Calculated properties

compound & case & functional & remark & result \\
\hline
SiO$_2$/Si(111) stack & Si atom (bonded to 3 Si at 2.37 to 2.38 Å; 0.0 Å from the defect's centre; 0.3 Å into the Si from the interface) at a Si dangling bond (backed by three Si, a centre of the Pb family) (charge -1; 0.3 Å into the Si from the interface) in a stack & HSE06 ΔSCF & atoms' shifts narrowly missed their lab check; one small model of the interface; the frozen core made Si's shifts 12% too large in test molecules & Si 2p binding energy shift with respect to the average in the interior of defect-free silicon -1.46 eV \\
diamond cubic silicon & native Si interstitial complexed with a substitutional Bi atom (Si$_{\mathrm{i}}$–Bi$_{\mathrm{Si}}$), charge -1, atom: Si with 3 Si at 2.28 to 2.34 Å and 1 Bi at 2.52 Å, part of the defect & HSE06 ΔSCF on r²SCAN geometries & such values missed their lab check; one k-point can split like atoms by about 0.3 eV; the frozen core may make Si's shifts 10 to 20% too large & Si 2p core-level shift relative to the perfect crystal -0.76 eV \\